First-principles data

When the band of the rock of SiH3 bonded to O (2 modes per cell) at the reacting site after the step O-H* + SiH3(NiPr2) → O-SiH3* + HNiPr2 on low-cristobalite SiO2(101) (single-silanol coverage: 4.9 nm⁻²) (in-plane cell area of 1.6 nm²) is calculated with r2SCAN+rVV10 (remark: not checked against measurements; the product may have lower forms; less sure, as it couples to atoms that were held), the IR intensity per cell from the dynamic dipole normal to the surface is 5.6 km/mol.